Crystal	Space group	Case	observed	Theory	Remark	Result
IrCo2Ag	R-3m	(11-20) slab, 4.0 Å film	-	r2SCAN	-	mean density of states in a window of roughly ±0.2 eV centred on E_F 0.699 states/eV per atom; near-E_F spin polarization -36.71 %; maximum local spin moment 2.129 μ_B
silver gallium telluride	P21/c	(010) slab, 4.1 Å film	bulk AgGaTe2 (chalcopyrite, I-42d): band gap = 1.32 eV (direct)	HSE06	-	computed direct band gap 2.630 eV
La2Pt3AgGe4	C222	-	-	PBEsol	-	mean density of states in a window of roughly ±0.4 eV centred on E_F 0.467 states/eV per atom
Pd3Zn2O8	C2/m	-	-	r2SCAN	-	formation energy from the elements -0.83 eV/atom
cubic sodium tetraselenophosphate	I-43m	Te-for-Se substitution, 1 in 16	-	r2SCAN	-	ΔE_sub 0.62 eV
Hf2GaN	R-3m	-	-	PET-MAD-S 1.6 (machine-learned potential)	-	elastic constant C44 87.29 GPa; Poisson's ratio (Hill) 0.228; longitudinal wave speed c_L in a polycrystal 4.802 km/s; aggregate shear-wave velocity V_S 2.851 km/s; θ_D from elastic constants 377.3 K
ordered In0.75Al0.25N	P3m1	-	-	HSEsol	-	computed largest eigenvalue gap in the neighborhood of the Fermi level 0.920 eV; computed E_LUMO − E_HOMO 0.920 eV
Cs2Ge3Te5	C2/m	Tl-for-Ge substitution (6-fold site), 1 in 9	-	r2SCAN	-	a-axis length 17.79 angstrom; b-axis length 4.421 angstrom; lattice constant c 11.33 angstrom; avg. dopant–NN distance (6 neighbors) 3.312 angstrom; relative change in mean atomic volume 0.973 %
zirconium vanadate	Pa-3	Ir-for-vanadium substitution, 1 in 8	-	r2SCAN	-	a-axis length 8.920 angstrom; avg. dopant–NN distance (4 neighbors) 1.823 angstrom; relative change in mean atomic volume 0.126 %
Sr5N2Se2	C2/m	-	-	LDA	-	computed direct band gap 0.775 eV
LaZrTe3	C2/m	Ti-for-Zr substitution, 1 in 6	-	r2SCAN	-	ΔE_sub 0.24 eV
TiSn2S2Se4	P-3m1	Zr-for-Ti substitution, 1 in 4	-	rMS-RPBEl	doubtful: it includes the strain energy of another functional's geometry	ΔE_sub -0.82 eV
BaLaPd2As2	P-3m1	neutral La vacancy, 24-atom cell, from the pure elements	-	HSE06	doubtful: it includes the strain energy of another functional's geometry	formation energy E_f 6.24 eV
ordered Ga0.5Al0.5Sb	I-42d	-	-	PBEsol	-	lowest optical-branch frequency at the BZ center (negative for an imaginary mode) 55.50 1/cm
Co2Ni	I4/mmm	-	-	PBEsol	without LO-TO splitting	top zone-centre optical mode 270 1/cm
Zn7Al	Fm-3m	Ge-for-Al substitution, 1 in 4	-	PBEsol	-	ΔE_sub 0.37 eV